Computed values

r2SCAN+rVV10 predicts that Sr3SnO (P63/mmc, No. 194) has a volume of 27 A^3/atom.